DFT results

Within transition-state theory on r2SCAN+rVV10, bis(ethylcyclopentadienyl)ruthenium adsorbed on a full inhibitor layer of acetylacetone (enol) (bound by Hacac + OH* → C5H7O2* + H2O; 2.8 per nm²) on Cu native-oxide surrogate, Cu₂O(100) with 5.6 bridging OH per square nanometer (A = 1.43 nm², P = 10 Pa) (remark: not checked against measurements; with estimated vibrations) is found to have a log10(θ) at adsorption-desorption equilibrium for the intact molecule, 250 °C, reactions ignored of -9.0.

Within transition-state theory on r2SCAN+rVV10, bis(ethylcyclopentadienyl)ruthenium adsorbed on a full inhibitor layer of (dimethylamino)trimethylsilane (bound by SiMe3(NMe2) + H* → SiC3H9* + C2H7N; 2.7 per nm²) on amorphous Al₂O₃ with 7.2 OH/nm² (A = 1.11 nm², P = 10 Pa) (remark: not checked against measurements; one patch of a glass that a learned potential made; the slab has a lower form; with estimated vibrations) is found to have a log10(θ) at adsorption-desorption equilibrium for the intact molecule, 250 °C, reactions ignored of -7.9.

Within transition-state theory on rev-vdW-DF2//r2SCAN+rVV10, HfCl4 adsorbed on a full inhibitor layer of aniline (bound by aniline + OH* → C6H6N* + H2O; 4.2 per nm²), less one molecule per cell, on amorphous HfO₂ with 6.7 OH/nm² (A = 1.19 nm², P = 10 Pa) (remark: not checked against measurements; it binds more strongly between the inhibitors; one patch of a glass that a learned potential made; rates may be too high at low temperature; with estimated vibrations) is found to have a log10(θ) at adsorption-desorption equilibrium for the intact molecule, 250 °C, reactions ignored of -10.0.

(cyclopentadienyl)tris(dimethylamido)hafnium adsorbed on a full inhibitor layer of 3-hexyne (bound by hexyne → C6H9* + ½ H2; 3.2 per nm²), less one molecule per cell, on pristine Ru(0001) (A = 1.57 nm², P = 10 Pa) was studied in transition-state theory on rev-vdW-DF2//r2SCAN+rVV10 (remark: not checked against measurements; with estimated vibrations), where its log10(θ) at adsorption-desorption equilibrium for the intact molecule, 250 °C, reactions ignored equals -9.9.

Within transition-state theory on optB88-vdW//r2SCAN+rVV10, HfCl4 adsorbed on a full inhibitor layer of 1-hexene (bound by BuCHCH2 → C6H11* + ½ H2; 3.4 per nm²), less one molecule per cell, on bare W(110) (1.48 nm² cell, gas at 10 Pa) (remark: not checked against measurements; it binds more strongly between the inhibitors; rates may be too high at low temperature; with estimated vibrations) is found to have a log10(θ) at adsorption-desorption equilibrium for the intact molecule, 250 °C, reactions ignored of -6.1.

Within transition-state theory on r2SCAN+rVV10, trimethoxy(phenyl)silane adsorbed on amorphous SiO₂ with 4.1 OH/nm² (A = 1.45 nm², P = 10 Pa) (remark: not checked against measurements; one patch of a glass that a learned potential made; the slab has a lower form) is found to have a log10(θ) at adsorption-desorption equilibrium for the intact molecule, 250 °C, reactions ignored of -2.8.

Tricarbonyl(trimethylenemethane)ruthenium adsorbed on a full inhibitor layer of aniline (bound by aniline + OH* → C6H6N* + H2O; 3.9 per nm²), less one molecule per cell, on amorphous Ta₂O₅ with 4.7 OH/nm² (A = 1.27 nm², P = 10 Pa) was studied in transition-state theory on optB88-vdW//r2SCAN+rVV10 (remark: not checked against measurements; one patch of a glass that a learned potential made; the slab has a lower form; with estimated vibrations), where its log10(θ) at adsorption-desorption equilibrium for the intact molecule, 250 °C, reactions ignored equals -7.0.

Within transition-state theory on rev-vdW-DF2//r2SCAN+rVV10, tetrakis(dimethylamido)hafnium adsorbed on a full inhibitor layer of ethanol (bound by EtOH → C2H5O* + ½ H2; 4.2 per nm²), less one molecule per cell, on bare Pt(111) (1.67 nm² cell, gas at 10 Pa) (remark: not checked against measurements; with estimated vibrations) is found to have a log10(θ) at adsorption-desorption equilibrium for the intact molecule, 250 °C, reactions ignored of -7.7.

1,2,4-triazole adsorbed on pristine Mo(110) (A = 1.12 nm², P = 10 Pa) was studied in transition-state theory on r2SCAN+rVV10, where its log10(θ) at adsorption-desorption equilibrium for the intact molecule, 250 °C, reactions ignored equals 0.0.

Within transition-state theory on r2SCAN+rVV10, GeH4 adsorbed on Si(100)-(2×1) with two Cl per dimer, one on each dimer atom (A = 1.18 nm², P = 10 Pa) (remark: not checked against measurements) is found to have a log10(θ) at adsorption-desorption equilibrium for the intact molecule, 250 °C, reactions ignored of -8.5.

Tricarbonyl(trimethylenemethane)ruthenium adsorbed on a full inhibitor layer of hexanethiol (bound by HexSH → C6H13S* + ½ H2; 6.1 per nm²) on pristine Cu(111) (A = 1.48 nm², P = 10 Pa) was studied in transition-state theory on rev-vdW-DF2//r2SCAN+rVV10 (remark: not checked against measurements; with estimated vibrations), where its log10(θ) at adsorption-desorption equilibrium for the intact molecule, 250 °C, reactions ignored equals -12.3.

Within transition-state theory on ωB97M-V//r2SCAN+rVV10, SiH4 adsorbed on Si₀.₅Ge₀.₅(100)(2×1) at 1 ML Cl coverage (one Cl on each dimer atom) (A = 1.22 nm², P = 10 Pa) (remark: not checked against measurements; one random arrangement of the alloy) is found to have a log10(θ) at adsorption-desorption equilibrium for the intact molecule, 250 °C, reactions ignored of -8.0.

Tricarbonyl(2,3-dimethylbutadiene)ruthenium adsorbed on a full inhibitor layer of acetic acid (bound by AcOH + NH2* → C2H3O2* + NH3; 4.3 per nm²) on amorphous Si3N4 with 4.3 NH2 and 4.3 NH per nm² (1.16 nm² cell, gas at 10 Pa) was studied in transition-state theory on rev-vdW-DF2//r2SCAN+rVV10 (remark: not checked against measurements; one patch of a glass that a learned potential made; the slab has a lower form; with estimated vibrations), where its log10(θ) at adsorption-desorption equilibrium for the intact molecule, 250 °C, reactions ignored equals -9.5.

HfCl4 adsorbed on a full inhibitor layer of acetylacetone (enol) (bound by Hacac + OH* → C5H7O2* + H2O; 2.8 per nm²), less one molecule per cell, on wurtzite CoO(0001) with 5.7 bridging OH per nm² (a model of native cobalt oxide) (A = 1.40 nm², P = 10 Pa) was studied in transition-state theory on optB88-vdW//r2SCAN+rVV10 (remark: not checked against measurements; this method nearly closes the oxide's gap; with estimated vibrations), where its log10(θ) at adsorption-desorption equilibrium for the intact molecule, 250 °C, reactions ignored equals 0.0.

Tetrakis(dimethylamido)hafnium adsorbed on a full inhibitor layer of butanethiol (bound by BuSH + OH* → C4H9S* + H2O; 3.0 per nm²) on hydroxylated monoclinic ZrO2(-111), with 4.5 bridging OH per nm² (1.33 nm² cell, gas at 10 Pa) was studied in transition-state theory on optB88-vdW//r2SCAN+rVV10 (remark: not checked against measurements; with estimated vibrations), where its log10(θ) at adsorption-desorption equilibrium for the intact molecule, 250 °C, reactions ignored equals -3.7.

(1-ethyl-1,4-cyclohexadiene)(ethylbenzene)ruthenium adsorbed on a full inhibitor layer of acetylacetone (enol) (bound by Hacac → C5H7O2* + ½ H2; 3.4 per nm²), less one molecule per cell, on pristine (100) surface of TiN (A = 1.78 nm², P = 10 Pa) was studied in transition-state theory on r2SCAN+rVV10 (remark: not checked against measurements; its electronic state is in doubt; with estimated vibrations), where its log10(θ) at adsorption-desorption equilibrium for the intact molecule, 250 °C, reactions ignored equals -9.2.

Butylphosphonic acid adsorbed on amorphous TiO₂ with 4.1 OH/nm² (A = 1.46 nm², P = 10 Pa) was studied in transition-state theory on optB88-vdW//r2SCAN+rVV10 (remark: not checked against measurements; one patch of a glass that a learned potential made), where its log10(θ) at adsorption-desorption equilibrium for the intact molecule, 250 °C, reactions ignored equals 0.0.

Ge2H6 adsorbed on clean germanium (100) surface with p(2×2) ordering of buckled dimers (A = 1.28 nm², P = 10 Pa) was studied in transition-state theory on rev-vdW-DF2//r2SCAN+rVV10 (remark: this method missed its lab check on desorption), where its log10(θ) at adsorption-desorption equilibrium for the intact molecule, 250 °C, reactions ignored equals -7.7.

Within transition-state theory on ωB97M-V//r2SCAN+rVV10, HfCl4 adsorbed on a full inhibitor layer of acetic acid (bound by AcOH + OH* → C2H3O2* + H2O; 4.1 per nm²) on amorphous MoO₃ with an OH density of 4.1 nm⁻², as a model of native Mo oxide (A = 1.46 nm², P = 10 Pa) (remark: not checked against measurements; a structure isn't fully relaxed; one patch of a glass that a learned potential made; the reference layer relaxed to a lower form; with estimated vibrations) is found to have a log10(θ) at adsorption-desorption equilibrium for the intact molecule, 250 °C, reactions ignored of -1.3.